Calculated properties

* half-Heusler LiAlGe: a learned potential, harmonic, on a structure that the potential relaxed and DFT didn't MLIP-predicted lowest ω_opt(Γ) (< 0 if imaginary) 302 1/cm, highest Γ-point phonon frequency without LO-TO splitting (machine-learning potential) 342 1/cm, phonon ω_min over cell-doubling q (ML potential, < 0 if imaginary) 87 1/cm, largest imaginary phonon frequency from a machine-learning potential (given as negative, 0 if none) 0 1/cm, highest phonon wavenumber calculated with a machine-learning force field 419 1/cm, MLIP-predicted mean phonon wavenumber 253 1/cm
* LiTlCl2 (I4/mcm): PET-MAD, harmonic (on a structure that the potential relaxed and DFT didn't) MLIP-predicted lowest ω_opt(Γ) (< 0 if imaginary) 11 1/cm, highest Γ-point phonon frequency without LO-TO splitting (machine-learning potential) 355 1/cm, phonon ω_min over cell-doubling q (ML potential, < 0 if imaginary) 9 1/cm, largest imaginary phonon frequency from a machine-learning potential (given as negative, 0 if none) 0 1/cm, highest phonon wavenumber calculated with a machine-learning force field 375 1/cm, MLIP-predicted mean phonon wavenumber 144 1/cm
* PuMnH8 (P4/nnc): PET-OMat, harmonic (on a structure that the potential relaxed and DFT didn't) MLIP-predicted lowest ω_opt(Γ) (< 0 if imaginary) 60 1/cm, highest Γ-point phonon frequency without LO-TO splitting (machine-learning potential) 1892 1/cm, phonon ω_min over cell-doubling q (ML potential, < 0 if imaginary) 48 1/cm, largest imaginary phonon frequency from a machine-learning potential (given as negative, 0 if none) 0 1/cm, highest phonon wavenumber calculated with a machine-learning force field 1892 1/cm, MLIP-predicted mean phonon wavenumber 894 1/cm
* Sr2IrSi5 (Amm2): PET-MAD, harmonic (on a structure that the potential relaxed and DFT didn't) MLIP-predicted lowest ω_opt(Γ) (< 0 if imaginary) 99 1/cm, highest Γ-point phonon frequency without LO-TO splitting (machine-learning potential) 409 1/cm, phonon ω_min over cell-doubling q (ML potential, < 0 if imaginary) 48 1/cm, largest imaginary phonon frequency from a machine-learning potential (given as negative, 0 if none) 0 1/cm, highest phonon wavenumber calculated with a machine-learning force field 409 1/cm, MLIP-predicted mean phonon wavenumber 202 1/cm
* GeNF (Iba2), element: N: PET-MAD, harmonic (on a structure that the potential relaxed and DFT didn't) MLIP-predicted lowest ω_opt(Γ) (< 0 if imaginary) 39 1/cm, highest Γ-point phonon frequency without LO-TO splitting (machine-learning potential) 899 1/cm, phonon ω_min over cell-doubling q (ML potential, < 0 if imaginary) 21 1/cm, largest imaginary phonon frequency from a machine-learning potential (given as negative, 0 if none) 0 1/cm, highest phonon wavenumber calculated with a machine-learning force field 938 1/cm, MLIP-predicted mean phonon wavenumber 406 1/cm
* RbLiAl2Se4 (Ima2): a learned potential, harmonic, on a structure that the potential relaxed and DFT didn't MLIP-predicted lowest ω_opt(Γ) (< 0 if imaginary) 29 1/cm, highest Γ-point phonon frequency without LO-TO splitting (machine-learning potential) 467 1/cm, phonon ω_min over cell-doubling q (ML potential, < 0 if imaginary) 16 1/cm, largest imaginary phonon frequency from a machine-learning potential (given as negative, 0 if none) 0 1/cm, highest phonon wavenumber calculated with a machine-learning force field 468 1/cm, MLIP-predicted mean phonon wavenumber 197 1/cm
* NaNi2BeAs (P4/nmm): PET-OMat, harmonic (on a structure that the potential relaxed and DFT didn't) MLIP-predicted lowest ω_opt(Γ) (< 0 if imaginary) 91 1/cm, highest Γ-point phonon frequency without LO-TO splitting (machine-learning potential) 455 1/cm, phonon ω_min over cell-doubling q (ML potential, < 0 if imaginary) 31 1/cm, largest imaginary phonon frequency from a machine-learning potential (given as negative, 0 if none) 0 1/cm, highest phonon wavenumber calculated with a machine-learning force field 457 1/cm, MLIP-predicted mean phonon wavenumber 227 1/cm
* Zr6HgCd (P4/mmm): PET-MAD, harmonic (on a structure that the potential relaxed and DFT didn't) MLIP-predicted lowest ω_opt(Γ) (< 0 if imaginary) 73 1/cm, highest Γ-point phonon frequency without LO-TO splitting (machine-learning potential) 179 1/cm, phonon ω_min over cell-doubling q (ML potential, < 0 if imaginary) 42 1/cm, largest imaginary phonon frequency from a machine-learning potential (given as negative, 0 if none) 0 1/cm, highest phonon wavenumber calculated with a machine-learning force field 180 1/cm, MLIP-predicted mean phonon wavenumber 114 1/cm
* LaTcRh2Si2 (Cmmm): PET-MAD, harmonic (on a structure that the potential relaxed and DFT didn't) MLIP-predicted lowest ω_opt(Γ) (< 0 if imaginary) 75 1/cm, highest Γ-point phonon frequency without LO-TO splitting (machine-learning potential) 417 1/cm, phonon ω_min over cell-doubling q (ML potential, < 0 if imaginary) -102 1/cm, largest imaginary phonon frequency from a machine-learning potential (given as negative, 0 if none) -102 1/cm, highest phonon wavenumber calculated with a machine-learning force field 454 1/cm
* Sr2AsF (Pnma): PET-MAD, harmonic (on a structure that the potential relaxed and DFT didn't) MLIP-predicted lowest ω_opt(Γ) (< 0 if imaginary) 33 1/cm, highest Γ-point phonon frequency without LO-TO splitting (machine-learning potential) 307 1/cm, phonon ω_min over cell-doubling q (ML potential, < 0 if imaginary) 16 1/cm, largest imaginary phonon frequency from a machine-learning potential (given as negative, 0 if none) 0 1/cm, highest phonon wavenumber calculated with a machine-learning force field 334 1/cm, MLIP-predicted mean phonon wavenumber 153 1/cm
* SCl4 (sulfur tetrachloride) (I-43m): a learned potential, harmonic, on a structure that the potential relaxed and DFT didn't MLIP-predicted lowest ω_opt(Γ) (< 0 if imaginary) 51 1/cm, highest Γ-point phonon frequency without LO-TO splitting (machine-learning potential) 456 1/cm, phonon ω_min over cell-doubling q (ML potential, < 0 if imaginary) 18 1/cm, largest imaginary phonon frequency from a machine-learning potential (given as negative, 0 if none) 0 1/cm, highest phonon wavenumber calculated with a machine-learning force field 490 1/cm, MLIP-predicted mean phonon wavenumber 194 1/cm
* TlVI4 (P2/c): a learned potential, harmonic, on a structure that the potential relaxed and DFT didn't MLIP-predicted lowest ω_opt(Γ) (< 0 if imaginary) -16 1/cm, highest Γ-point phonon frequency without LO-TO splitting (machine-learning potential) 226 1/cm, phonon ω_min over cell-doubling q (ML potential, < 0 if imaginary) -16 1/cm, largest imaginary phonon frequency from a machine-learning potential (given as negative, 0 if none) -16 1/cm, highest phonon wavenumber calculated with a machine-learning force field 241 1/cm